r2SCAN run on ThGeTe [Imm2] finished: formation energy per atom = -1.1 eV per atom
r2SCAN run on Ba2 C19 Mg7 Sc8 Zr16 [R-3m] finished: formation energy per atom = -0.7 eV per atom
r2SCAN run on Hf1 O10 Pb1 Si2 Sr2 [P-1] finished: formation energy per atom = -2.9 eV per atom
r2SCAN+D4 run on scandium iridium telluride (ScIrTe4) [P2/m] finished: formation energy per atom = -0.6 eV per atom
r2SCAN run on tri-alpha-PbO2-type zinc tantalate finished: formation energy per atom = -2.8 eV per atom
r2SCAN+rVV10 run on RbScO2 [P63/mmc] finished: formation energy per atom = -3.0 eV per atom
r2SCAN run on Y4RhSe3 [I4/mmm] finished: formation energy per atom = -1.7 eV per atom
r2SCAN+rVV10 run on chromium osmium oxide (Cr23OsO72) [Pm] finished: formation energy per atom = -1.6 eV per atom
r2SCAN run on W-Al compound WAl3 [C2], no spin finished: formation energy per atom = -0.1 eV per atom
r2SCAN+U run on Ni1 O8 P2 Ti1 [P21/m] finished: formation energy per atom = -2.5 eV per atom
r2SCAN+U+rVV10 run on Fe5 H9 O49 Pb1 S12 [P1] finished: formation energy per atom = -1.5 eV per atom
r2SCAN+D4 run on Al2 Li1 Sb1 Te2 [I-4m2] finished: formation energy per atom = -0.6 eV per atom